{"formula": "(0001)-oriented α-quartz (SiO₂) with 9.7 × 10¹⁴ geminal surface hydroxyls per cm²", "case": "etch step (*O)SiCl3 + HCl(g) → *OH + SiCl4(g) (HCl breaking the last Si-O back bond; once the site has reacted with 1 HCl), cell area 1.44 nm²", "xc": "transition-state theory on HSE06-D3(BJ)//r2SCAN+rVV10", "remark": "r2SCAN+rVV10 missed its lab check on barriers; a higher saddle may lie on the way", "common logarithm of the rate in s⁻¹ per empty site for crossing the barrier from the gas at 1 Torr and 25 °C": -30.2, "common logarithm of the rate in s⁻¹ per empty site for crossing the barrier from the gas at 1 Torr and 250 °C": -16.4, "common logarithm of the rate in s⁻¹ per empty site for crossing the barrier from the gas at 1 Torr and 600 °C": -8.9, "common logarithm of the rate coefficient in s⁻¹ for crossing the barrier from the adsorbed state at 25 °C": -25.8, "common logarithm of the rate coefficient in s⁻¹ for crossing the barrier from the adsorbed state at 250 °C": -9.8, "common logarithm of the rate coefficient in s⁻¹ for crossing the barrier from the adsorbed state at 600 °C": -1.3}
{"formula": "single zinc adatom supported on monolayer ZrS₂ in the 1T phase", "xc": "rev-vdW-DF2", "remark": "the same calculation in r2SCAN+rVV10 missed its lab check on metal adatoms", "adatom adsorption energy E_ads (gas-phase atom as zero, negative if bound) [eV]": -0.200}
{"formula": "a-InGaO (In:Ga = 2:1)", "case": "O atom (bonded to 2 In and 1 Ga; 2.56 Å from the defect) at an O vacancy with one H 4.4 Å away (charge +1; as H on metal; the missing O was bonded to 1 In and 2 Ga; the metals nearest to the vacant site are Ga at 2.1 Å, Ga at 2.5 Å, In at 2.7 Å, In at 3.1 Å and Ga at 3.2 Å)", "xc": "DFT-r2SCAN", "remark": "such values missed their lab check; a learned potential made the glass", "C_Q(¹⁷O) [MHz]": 4.80, "EFG tensor asymmetry": 0.72}
{"formula": "SiN:H (Si-rich, amorphous, H content 13 at.%, model Si₅₂N₅₆H₁₆)", "case": "one HF molecule", "xc": "rev-vdW-DF2 on r2SCAN+rVV10 geometries", "remark": "not checked against measurements; the glass is a bond-switching model; for the intact gas, which may also react with the glass", "dissolution energy at the most favourable site (referenced to the free gas, negative for binding, 5-cell median) [eV]": -0.60}
{"formula": "rock-salt MgO", "case": "iron-on-magnesium substitution, total magnetic moment 5 μB for q = +1 and 4 μB for q = 0", "xc": "HISS", "remark": "such values missed their lab check", "PL FWHM (0 K, hole capture, initial charge 0) [eV]": 0.75}
{"formula": "P diffusion from below toward the Si-terminated (111) facet of C54 TiSi₂", "case": "Miller indices for a < b < c, phosphorus at 1.5 atoms/nm², subsurface-to-surface, from the lowest-energy site 0–2.15 Å deep to the lowest-energy surface site", "xc": "r2SCAN+rVV10 on rescaled rev-vdW-DF2 geometries", "remark": "not checked against measurements; the clean surface is partly reconstructed; a host atom moved far off its site; metastable, as a structure with a displaced host atom lies over 1 eV lower; the saddle leads to a state with a displaced host atom", "overall barrier height excluding zero-point energy [eV]": 0.68}
{"formula": "amorphous In-Ga-Zn-O (In:Ga:Zn = 2:3:1)", "case": "O atom (bonded to 1 In and 2 Ga; 2.88 Å from the defect) at an O vacancy (charge +2; the missing O was bonded to 1 In, 1 Ga and 1 Zn; nearest metals Zn at 1.7 Å, Ga at 1.9 Å, In at 2.3 Å, Ga at 3.5 Å and Ga at 3.8 Å)", "xc": "HSE06 on r2SCAN geometries", "remark": "such values missed their lab check; a learned potential made the glass", "C_Q(¹⁷O) [MHz]": 5.31}
{"formula": "single H-for-Si substitution in the surface plane of TiSi(210) with mixed Si/Ti termination", "case": "axes b < c < a, H sits at the side of the vacancy, whose formation is included", "xc": "r2SCAN+rVV10 on rescaled rev-vdW-DF2 geometries", "remark": "the same calculation in rev-vdW-DF2 missed its lab check on pure metals", "substitution energy E_sub, H on Si site, μ_H = ½ μ(H₂, gas), μ_Si = μ(bulk Si) [eV]": 1.69, "energy of segregation from the corresponding site 5.0 Å deep to this site (negative if favorable) [eV]": -0.25}
{"formula": "amorphous In-Ga oxide (In:Ga = 1:2)", "case": "Ga atom (bonded to 4 O; 3.86 Å from the defect) at interstitial H (charge -1; as a hydroxyl; nearest metals Ga at 2.5 Å, In at 2.7 Å, Ga at 2.8 Å, Ga at 3.0 Å and In at 3.1 Å)", "xc": "DFT-r2SCAN", "remark": "not checked against measurements; a learned potential made the glass; metals trap two of the electrons, and in HSE06 such forms are almost never as stable as charge +1; without the cell's charged background, about 0.2 eV higher per unit of positive charge; with the core hole its sign may differ", "ΔE_B(Ga 1s, initial state) with respect to the pristine-film Ga average [eV]": 0.46, "Ga 1s binding energy shift in the initial-state approximation, relative to the same atom without the defect [eV]": -0.10}
{"formula": "monoclinic Ga₂O₃", "case": "calcium–lithium defect pair (Ca_Ga–Liᵢ), charge +1, spin 1/2, on the Ga site with 6 O at a mean 2.00 Å, about C1 symmetry, nucleus: Ga with 4 O at 1.80 to 1.91 Å, 1.91 Å from the atom with the most spin", "xc": "DD-PBE0 on HSE06 geometries", "remark": "the isotropic part lacks core polarization", "A_iso(⁶⁹Ga) [MHz]": -71.4, "anisotropic part (A∥ − a_iso)/2 of the ⁶⁹Ga hyperfine interaction [MHz]": 1.90}
{"formula": "4H-SiC", "case": "beryllium–hydrogen defect pair (Be_Si–Hᵢ), 4H polytype, charge 0, spin 1/2, on the quasi-cubic site of Si, about C1 symmetry, nucleus: Si with 4 C at 1.87 to 1.90 Å, 1.87 Å from the atom with the most spin", "xc": "DD-PBE0 on HSE06 geometries", "remark": "the isotropic part lacks core polarization", "A_iso(²⁹Si) [MHz]": 14.5, "A_dip(²⁹Si) (A∥ = A_iso + 2A_dip) [MHz]": -1.00}
{"formula": "Ru (elemental ruthenium)", "sg": "P6₃/mmc", "case": "Ti-F complex (substitutional Ti and off-center substitutional F on two Ru sites), separated by 3.58 Å, their lattice sites by 4.27 Å, 3 host atoms adjacent to both, 3 Ru around F, 96-site supercell", "xc": "DFT-r2SCAN", "minimum F-Ru distance [Å]": 2.13, "displacement of F from the ideal lattice site [Å]": 0.73}
{"formula": "amorphous In-Zn oxide (In:Zn = 1:5)", "case": "Zn atom (bonded to 4 O; 3.35 Å from the defect) (the higher in coupling of 2 such) at an O vacancy (charge 0; the missing O was bonded to 2 In and 2 Zn; nearest metals In at 1.7 Å, Zn at 1.9 Å, Zn at 2.1 Å, In at 2.9 Å and Zn at 3.2 Å)", "xc": "HSE06 on r2SCAN geometries", "remark": "such values missed their lab check; a learned potential made the glass; it may ionize in a larger cell", "⁶⁷Zn quadrupole coupling C_Q (eQV_zz/h) [MHz]": 16.1}
{"formula": "MoSi₂", "sg": "P6₂22", "case": "C40 phase, under uniaxial tensile stress along [101̄0]", "xc": "RPBE", "remark": "the same calculation in r2SCAN missed its lab check; treated as a metal, though r2SCAN gives it a small gap", "theoretical tensile strength, taken at the first true-stress peak [GPa]": 22.4}
{"formula": "H interstitial close to the Si(111)/SiO₂ interface", "case": "0.1 Å into a-SiO₂ from interface 1, 2 Si neighbours at q = +1, 1 Si neighbours at q = -1, E_F = E_VBM(Si), vs. H₂ molecules", "xc": "HISS", "remark": "one site in one model; not checked against measurements", "ΔE_f, charge state +1 [eV]": 0.17, "ΔE_f, charge state 0 [eV]": 1.04}
{"formula": "In2O3 (Ia-3) with F on 1.04% of the O sites (4.8×10²⁰ cm⁻³)", "case": "periodic array of neutral dopants, at the undoped r2SCAN lattice, no spin-orbit coupling", "xc": "TASK on r2SCAN geometries", "remark": "the same calculation in HSE06 missed its lab check", "Burstein–Moss shift of the undoped host at the same electron concentration in the rigid-band approximation [eV]": 0.768, "optical effective mass of the undoped host in the rigid-band approximation at the same electron concentration [m₀]": 0.345, "ħω_p (unscreened, undoped host in the RBA, equal electron density) [eV]": 1.38}
{"formula": "hydroxylated monoclinic HfO2(-111), with 2.3 terminal OH, 2.3 bridging OH and 2.3 H2O per nm²", "case": "intact adsorbed hexafluoroacetylacetone (enol), coverage 0.76 per nm²", "xc": "r2SCAN on r2SCAN+rVV10 geometries", "remark": "at best metastable, as a reacted form is lower; a bond of the surface opens", "E_vac(with adsorbate) − E_vac(without adsorbate) [eV]": 0.54}
{"formula": "a-InGaO (In:Ga = 3:1)", "case": "O atom (neighbours Ga at 1.82 Å (which has 4 O), In at 2.23 Å (5 O), In at 2.24 Å (5 O)), quenched, defect-free, sample ID 3, 1 eV broadening applied, energy calibrant: measured ZnO peak", "xc": "LAK with a full core hole on r2SCAN geometries", "remark": "not checked against measurements; a learned potential made the glass", "O K-edge absorption cross section at the 1st of 3 peaks [Mb]": 0.99, "X-ray absorption cross-section σ at the 2nd of 3 O K-edge peaks [Mb]": 0.85, "O K-edge XAS peak height (absolute cross section, 3rd of 3 peaks) [Mb]": 0.36}
{"formula": "zinc-blende GaAs", "case": "tellurium–vacancy defect pair (Te_As–v_Ga), charge 0, spin 1, about C3v symmetry, nucleus: Ga with 4 As at 2.44 to 2.47 Å, 2.44 Å from the atom with the most spin, mean of 3 alike", "xc": "r2SCAN on HSE06 geometries", "remark": "the ground state is unsure; probably depends on the cell's size", "atomic spin population (Voronoi partitioning) [electrons]": 0.006}
{"formula": "a-GaZnO (Ga:Zn = 1:5)", "case": "Zn atom (bonded to 4 O; 3.96 Å from the defect) at an O vacancy (charge 0; the missing O was bonded to 1 Ga and 3 Zn; nearest metals Zn at 1.6 Å, Ga at 1.6 Å, Zn at 2.4 Å, Zn at 2.4 Å and Ga at 3.2 Å)", "xc": "HSE06 on r2SCAN geometries", "remark": "such values missed their lab check; a learned potential made the glass", "⁶⁷Zn quadrupole coupling C_Q (eQV_zz/h) [MHz]": -14.0}
{"formula": "ZrSi₂", "sg": "Cmcm", "case": "migration of the chlorine interstitial, in its stable configuration Cl displaces Si and occupies its site, along [100], where diffusion is fastest, HCl and H₂ partial pressures of 1 bar each, dilute limit assumed, compound formation neglected", "xc": "r2SCAN + harmonic transition-state theory", "remark": "not checked against measurements; one saddle of the network is mostly a move of host atoms, with an assumed prefactor; reaching this path from the most stable site may cost more", "log10 P (permeability in atoms/m/s, T = 100 °C)": -63.3, "log10 P (permeability in atoms/m/s, T = 400 °C)": -27.5, "log10 P (permeability in atoms/m/s, T = 800 °C)": -10.8}
{"formula": "gaseous MnCp(CO)2(CNMe)⁻", "case": "doublet, anion of: dicarbonyl(cyclopentadienyl)(methyl isocyanide)manganese", "xc": "ωB97X-D3(BJ)", "remark": "the ion is at best metastable", "ZPVE [eV]": 4.044}
{"formula": "amorphous SiOCN with 11% H (modelled as Si40O40N18C10H14)", "case": "reaction Si-N + H2S → Si-SH + H-N of one molecule with one Si-N bond, at one 1.72 Å bond picked for a low transition state, with the attacked Si bonded to 1 O and 3 N, and the leaving N to 1 H and 2 Si at angles of 116° and 116° to the bond", "xc": "r2SCAN+rVV10", "remark": "the glass is a bond-switching model", "ΔZPE of the pre-reaction complex (vs. free molecule + bare glass) [eV]": 0.05}
{"formula": "extra Ir atom in amorphous SiOₓ with x = 1.5", "case": "charge -1, Fermi level at the gap centre, ⟨lowest-energy site⟩ averaged over the simulation cells", "xc": "PBEsol on r2SCAN geometries", "remark": "not checked against measurements; the glass is a bond-switching model", "solution energy with bulk iridium as the reference state [eV]": 1.08, "solution energy relative to a free Ir atom [eV]": -7.30}
{"formula": "amorphous In-Zn oxide (In:Zn = 1:2)", "case": "Zn atom (neighbours O at 1.94, 1.99 and 2.01 Å; H at 1.68 Å; nearest metal Zn at 2.94 Å; 1.68 Å from the defect) at an O vacancy holding two H (charge +2; as one H on metal and a hydroxyl; the missing O was bonded to 2 In and 2 Zn; nearest metals Zn at 1.9 Å, In at 2.4 Å, Zn at 2.7 Å, In at 2.7 Å and Zn at 3.1 Å)", "xc": "r2SCAN ΔSCF", "remark": "not checked against measurements; a learned potential made the glass; without the cell's charged background, about 0.2 eV higher per unit of positive charge", "ΔBE(Zn 2p) relative to the Zn mean in the defect-free film [eV]": 0.44}
{"formula": "Al/Ru-terminated RuAl(110) slab with Hf substituted for one of its top-layer Ru atoms", "xc": "BEEF-vdW on rescaled rev-vdW-DF2 geometries", "remark": "the same calculation in rev-vdW-DF2 missed its lab check on pure metals", "formation energy of substitutional Hf on the Ru site (referenced to the elemental solids) [eV]": -0.46, "energy of segregation from the corresponding site 4.2 Å deep to this site (negative if favorable) [eV]": -0.70}
{"formula": "wurtzite ZnO", "sg": "P63mc", "case": "Mg on Zn's site next to Sn on Zn's site, charge +1, spin 1/2, about Cs symmetry, nucleus: Zn with 4 O at 1.94 to 2.04 Å, 3.31 Å from the atom with the most spin, mean of 2 alike", "xc": "r2SCAN on HSE06 geometries", "remark": "probably depends on the cell's size; the isotropic part lacks core polarization", "isotropic hyperfine coupling constant of ⁶⁷Zn [MHz]": 17.9, "⁶⁷Zn anisotropic hyperfine constant b (A∥ = a + 2b) [MHz]": 0.20}
{"formula": "clean Ti(0001) single-crystal surface", "case": "ordered monolayer of the amine C4H11N (R-NH2 → RNH2*, R = butyl), Γ = 3.85 molecules nm⁻², 2/cell", "xc": "BEEF-vdW on rev-vdW-DF2 geometries", "remark": "this kind of calculation missed its lab check; r2SCAN+rVV10's magnetism here may be an artefact; such changes were mostly too negative; without spin, though the layer may be magnetic", "work function shift relative to the uncoated surface [eV]": -2.37}
{"formula": "a-GeSe₂", "case": "one Cl2 molecule", "xc": "r2SCAN on r2SCAN+rVV10 geometries", "remark": "not checked against measurements; a learned potential made the glass; for the intact gas, which may also react with the glass; in some cells the gas is partly an ion, which semilocal DFT favours", "dissolution energy at the most favourable site (referenced to the free gas, negative for binding, 5-cell median) [eV]": -0.20}
{"formula": "NbSi₂", "sg": "P6₂22", "case": "P at a vacancy trap on the Nb sublattice, P with 4 Nb and 9 Si neighbors, host Si shifted to off-lattice positions", "xc": "DFT-r2SCAN", "net Bader charge of phosphorus [e]": -0.92, "P Bader volume [Å³]": 17.0}
{"formula": "amorphous Ga-Zn oxide (Ga:Zn = 2:1)", "case": "Ga atom (bonded to 4 O; 3.05 Å from the defect) at an O vacancy (charge +2; the missing O was bonded to 2 Ga and 1 Zn; nearest metals Zn at 2.6 Å, Zn at 3.0 Å, Ga at 3.1 Å, Ga at 3.2 Å and Ga at 3.6 Å)", "xc": "LAK on r2SCAN geometries", "remark": "such values missed their lab check; a learned potential made the glass", "NQCC C_Q for Ga-71 [MHz]": 32.9}
{"formula": "a-ZnSnO₃", "case": "reaction Zn-O + H2O → Zn-OH + H-O of one molecule with one Zn-O bond, at one 2 Å bond picked for a low transition state, with the attacked Zn bonded to 4 O, and the leaving O to 2 Zn and 1 Sn at angles of 97° and 125° to the bond, with the molecule beside it, before it reacts", "xc": "r2SCAN+rVV10", "remark": "a learned potential made the glass; other bonds change too", "net atomic charge on the attacked Zn (Bader) [e]": 1.34, "Bader charge on the leaving O atom [e]": -1.26, "QTAIM charge of the molecule's O atom [e]": -1.32, "q_Bader(transferred H) [e]": 0.65}